DFT results

Task: estimate the HSE06 on r2SCAN geometries result for a Ga atom (with a share of the trapped electrons; neighbours O at 1.84, 1.90 and 1.91 Å; nearest metal Ga at 2.43 Å; 4.59 Å from the defect) at an O vacancy holding one H (charge -1; as H on metal; the missing O was bonded to 2 In and 1 Ga; nearest metals In at 1.6 Å, Ga at 2.4 Å, In at 2.4 Å, Ga at 2.8 Å and Zn at 3.1 Å) in In-Ga-Zn oxide (amorphous, 2:3:1 metal atomic ratio) (remark: such values missed their lab check; a learned potential made the glass; metals trap two of the electrons, and in HSE06 such forms are almost never as stable as charge +1).
Answer: C_Q (e²qQ/h) of ⁷¹Ga -30.3 MHz and quadrupole asymmetry parameter η 0.24